r2SCAN+rVV10 predicts that h-BN-like ZnO with 50% Mg substitution on the cation sublattice, layers constrained to be planar (epitaxially strained to the (0001) plane of the wurtzite phase at +2% biaxial strain, single Zn24Mg24O48 SQS) has a Zn effective coordination number of 3.8, a mean bond length of zinc atoms of 1.951 Å, a Mg effective coordination number of 4.3, a mean bond length of magnesium atoms of 1.964 Å, an O effective coordination number of 4.0 and a mean bond length of oxygen atoms of 1.959 Å.

rev-vdW-DF2 predicts that atomic C adsorbed on Mo(110) precovered with 7.1 CO per nm² (1.12 nm² cell) (remark: the layer rearranges into a higher form than its reference, and a lower one may exist) has a shortest C–Mo bond length between adsorbate and surface of 1.99 Å.

DFT-HSE06 gives a dangling bond on an N atom bonded to three Ga, near SiO2/polar-GaN interfaces (1.0 Å into the GaN from interface 2, the N face, (000-1), of GaN against SiO2, total charge 0, reaction: N• + H2 → N-H + H) (remark: one path at one site in one model; the reactants have a lower arrangement; the products have a lower arrangement; not checked against measurements) an E_FS − E_IS of -0.63 eV.

r2SCAN+rVV10 gives a vacuum-separated HfO2 (110) slab containing 8 cation layers and constructed from the monoclinic structure (space group P21/c) (lateral cell dimensions optimized, as-cut areas used, no adsorbates) (remark: not checked against measurements; the k-mesh can miss a band edge) a VBM depth below the mean vacuum level of the two faces of 6.17 eV, an average electron affinity (EA) of the top and bottom surfaces of 1.77 eV and a calculated bandgap (counting any surface states) of 4.41 eV.

LAK + Boltzmann transport with a constant mean free path gives intermetallic CaPdSn in Pnma (r²SCAN meta-GGA geometry, axes labelled c, a, b from longest to shortest) (remark: the same calculation in r2SCAN missed its lab check) an ordinary Hall effect (OHE) coefficient in a weak a-axis magnetic field at 295 K (negative for electrons) of 1.44 ×10⁻¹⁰ m³/C, an ordinary R_H (B ∥ b, B → 0, 295 K) of -3.53 ×10⁻¹⁰ m³/C, an ordinary weak-field Hall coefficient at 295 K with the field along the c axis (negative for electron-like carriers) of -4.05 ×10⁻¹⁰ m³/C and an ordinary Hall coefficient R_0 in the weak-field limit at 295 K, averaged over directions (negative for electron-like carriers) of -2.05 ×10⁻¹⁰ m³/C.

r2SCAN ΔSCF on r2SCAN+rVV10 geometries predicts that an In atom (bonded to 3 C, and to Si of the surface) of intact adsorbed InMe3 on bare (100)-oriented silicon surface with asymmetric dimers in a primitive (2×2) pattern (surface coverage 0.85 nm⁻²) (remark: not checked against measurements; at best metastable, as a reacted form is lower) has an In 3d5/2 BE shift (ref. In with 3 C neighbors in InMe3 gas) of -2.76 eV, an initial-state part of the In 3d5/2 shift (relative to In bonded to 3 C in gaseous InMe3) of -0.63 eV and a final-state (screening) part of the In 3d5/2 shift (relative to In bonded to 3 C in gaseous InMe3) of -2.13 eV.

DD-PBE0 gives interstitial O in amorphous In-Ga oxide (In:Ga = 1:2) (at a site where it rests at charge 0 as a peroxide ion, with O bonded to Ga at 1.90 Å, Ga at 2.05 Å, and O bonded to Ga at 1.97 Å, Ga at 2.01 Å, Fermi level at the conduction band minimum, against ½O2) (remark: a learned potential made the glass; not checked against measurements, and a related check on crystals missed; a single hole may be bound too weakly; one site in one model) a defect formation energy, q = -1 of -0.01 eV.

PBEsol on r2SCAN+rVV10 geometries predicts that Al in place of Hf at the 180° domain wall on (100) in polar orthorhombic (Pca21) HfO2 (with the tetragonal pattern kept and the polar layers in register, charge -1, defect at (0.5, 0, 0.5) of the non-polar parent's cell, one defect per 51 Å² of wall, wall moving with oxygen staying in its cation tetrahedron) (remark: not checked against measurements; depends on the cell's width) has an E_b of the pristine domain wall (same wall area) of 0.321 eV.